First-principles data

When VO in Cmcm is calculated with r2SCAN+U, the stabilisation energy of spiral magnetic order with respect to the lowest-energy collinear order is 0.0 meV per magnetic atom, the spin-spiral rotation angle per unit length is 0 ° per nm, the departure from collinearity between the closest mutually rotated neighbouring moments in the spiral is 0.00 deg and the portion of the energy cost of twisting the magnetic order offset by frustrated couplings is 70 %.

When Mg7MnV6O14 in R-3 is calculated with r2SCAN+U, the stabilisation energy of spiral magnetic order with respect to the lowest-energy collinear order is 8.6 meV per magnetic atom, the spin-spiral rotation angle per unit length is 315 ° per nm, the spin-spiral period length 2π/q is 11 Å and the departure from collinearity between the closest mutually rotated neighbouring moments in the spiral is 82 deg.

When Cr₃Co₇Ga₆ in P4̄m2 is calculated with r2SCAN meta-GGA, the stabilisation energy of spiral magnetic order with respect to the lowest-energy collinear order is 0.0 meV per magnetic atom, the spin-spiral rotation angle per unit length is 0 ° per nm and the departure from collinearity between the closest mutually rotated neighbouring moments in the spiral is 0.00 deg.

We ran r2SCAN+U on Cu₅O₄ in P2/m and found that its stabilisation energy of spiral magnetic order with respect to the lowest-energy collinear order is 1.6 meV per magnetic atom, its spin-spiral rotation angle per unit length is 316 ° per nm, its spin-spiral period length 2π/q is 11 Å and its departure from collinearity between the closest mutually rotated neighbouring moments in the spiral is 83 deg.

We ran r2SCAN meta-GGA on Li₃Ni₂N₂ in Pmm2 and found that its stabilisation energy of spiral magnetic order with respect to the lowest-energy collinear order is 0.0 meV per magnetic atom, its spin-spiral rotation angle per unit length is 0 ° per nm and its departure from collinearity between the closest mutually rotated neighbouring moments in the spiral is 0.00 deg.

When LiCuZnCrO₄ in P2/m is calculated with r2SCAN+U, the stabilisation energy of spiral magnetic order with respect to the lowest-energy collinear order is 0.3 meV per magnetic atom.

When MnFe₂Pt in P4/mmm is calculated with r2SCAN meta-GGA, the stabilisation energy of spiral magnetic order with respect to the lowest-energy collinear order is 0.0 meV per magnetic atom, the spin-spiral rotation angle per unit length is 0 ° per nm, the departure from collinearity between the closest mutually rotated neighbouring moments in the spiral is 0.00 deg and the portion of the energy cost of twisting the magnetic order offset by frustrated couplings is 25 %.

When SrFe4V2O12 in R-3 is calculated with r2SCAN+U, the stabilisation energy of spiral magnetic order with respect to the lowest-energy collinear order is 0.0 meV per magnetic atom, the departure from collinearity between the closest mutually rotated neighbouring moments in the spiral is 0.00 deg and the spin-spiral rotation angle per unit length is 0 ° per nm.

When Fe₆In₇GaO₂₁ in P6₃/m is calculated with r2SCAN+U, the stabilisation energy of spiral magnetic order with respect to the lowest-energy collinear order is 4.4 meV per magnetic atom, the spin-spiral rotation angle per unit length is 272 ° per nm, the spin-spiral period length 2π/q is 13 Å and the departure from collinearity between the closest mutually rotated neighbouring moments in the spiral is 90 deg.

We ran r2SCAN+U on K₄Fe₃GaO₈ in Cc and found that its stabilisation energy of spiral magnetic order with respect to the lowest-energy collinear order is 5.4 meV per magnetic atom, its spin-spiral rotation angle per unit length is 190 ° per nm, its spin-spiral period length 2π/q is 19 Å and its departure from collinearity between the closest mutually rotated neighbouring moments in the spiral is 79 deg.

When Mg₄VO₅ in R3̄m is calculated with r2SCAN+U, the stabilisation energy of spiral magnetic order with respect to the lowest-energy collinear order is 10.1 meV per magnetic atom, the spin-spiral rotation angle per unit length is 403 ° per nm, the spin-spiral period length 2π/q is 9 Å and the departure from collinearity between the closest mutually rotated neighbouring moments in the spiral is 60 deg.

We ran r2SCAN+U on Mn₃SiO₈ in P2/m and found that its stabilisation energy of spiral magnetic order with respect to the lowest-energy collinear order is 1.4 meV per magnetic atom, its spin-spiral rotation angle per unit length is 253 ° per nm, its spin-spiral period length 2π/q is 14 Å and its departure from collinearity between the closest mutually rotated neighbouring moments in the spiral is 71 deg.